Compound, Symmetry, Case, Theory, Remark, Result
amorphous Ga-Zn-O with Ga:Zn = 1:5, -, "Zn atom (bonded to 4 O; 3.90 Å from the defect) at interstitial H (charge -1; as H on metal; nearest metals Zn at 1.7 Å, Zn at 1.8 Å, Zn at 2.8 Å, Zn at 3.3 Å and Zn at 3.4 Å)", LAK on r²SCAN geometries, such values missed their lab check; a learned potential made the glass; usually not the lowest form at this charge, quadrupole coupling C_Q of ⁶⁷Zn -25.5 MHz
alpha-Al2O3, R-3c, "Zn on Al's site next to Zn on Al's site, charge -1, spin 1/2, about C1 symmetry, nucleus: Al with 6 O at 1.86 to 1.97 Å, 1.86 Å from the atom with the most spin", DD-PBE0 on HSE06 geometries, "HSE06, which gave the structure, may spread the hole too far", quadrupole coupling eQVzz/h of ²⁷Al -1.90 MHz; net spin on the atom (in its Voronoi cell) -0.004 electrons
interstitial N near the interface of HfO2/SiO2 on Si(001) (model 2), -, "0.3 Å into the amorphous SiO2 from interface 3, the second interface of SiO2 with HfO2, bonded to 1 Hf + 1 O + 1 Si at charge 0, bonded to 1 O + 2 Si at charge -1", r²SCAN, one site in one model; one charge is only metastable; its depth differs with its charge; the same calculation in HSE06 missed its lab check, transition level above valence band of Si (0/-1) -0.39 eV
"bare Si(111), with adatoms and rest atoms (2×2)", -, "S atom (bonded to H and C, and to Si of the surface) of intact adsorbed EtSH, coverage 0.65 per nm²", r²SCAN+rVV10, "the real surface's full reconstruction is left out; at best metastable, as a reacted form is lower", bond length S-H 1.35 Å; bond length S-C 1.84 Å; bond length S-Si (to the surface) 2.49 Å; height above the adsorbate-free surface's top heavy atom 2.5 Å